Simulation summary

formula; space group; theory; remark; result
Nb2PtAu; P4/mmm, tetragonal; r2SCAN-L; doubtful; "density of states within about 0.2 eV of the Fermi level 0.687 states/eV per atom; mean Fermi velocity 4.516 10⁵ m/s"
CoAuAgIn2; P3m1, trigonal; MACE-MPA-0 (machine-learned potential); -; "shear modulus (Hill average) 25.30 GPa; Young's modulus (Hill average) 68.43 GPa; elastic constant C11 109.9 GPa; elastic constant C12 69.71 GPa; elastic constant C13 48.96 GPa; elastic constant C33 141.1 GPa"
Mn3FeNi2; P4/mmm, tetragonal; DFT-PBEsol; doubtful: it relaxed to a cell whose proportions differ from the given one's by over 8%; lowest optical phonon at the zone centre (negative if imaginary) 147.0 cm⁻¹
Ba2SrPbTe2S2; P2/m, monoclinic; PET-MAD-S 1.6 (machine-learned potential); -; formation energy -1.79 eV/atom
MgLu2Al7; P-4m2, tetragonal; PET-OMat-S (machine-learned potential); -; bulk modulus 64 GPa
Ca3Ni2O5; Immm, orthorhombic; PET-OMat-S (machine-learned potential); without LO-TO splitting; highest zone-center phonon 630 cm-1
Sr4B2O6BrCl; P3m1; HLE16; -; hole mass (harmonic mean over directions) 1.859 m_e
KLiSe; P4/nmm; DFT (LDA); -; bulk modulus 32 GPa